First-principles data

With PBEsol on r2SCAN+rVV10 geometries, we obtain for rock-salt MgO with 1 Nb for Mg and 3 Li for Mg in 16 formula units (lowest arrangement found, stress-free, space group Fmm2, pseudocubic axes a ≤ b ≤ c) (remark: not checked against measurements) an average lithium Born charge along a of 1.06 e, a bb component of the Born effective charge tensor averaged over Li sites of 1.17 e, a mean Born effective charge Z*cc of Li of 1.17 e, an average magnesium Born charge along a of 2.00 e, a bb component of the Born effective charge tensor averaged over Mg sites of 1.97 e and a mean Born effective charge Z*cc of Mg of 1.97 e.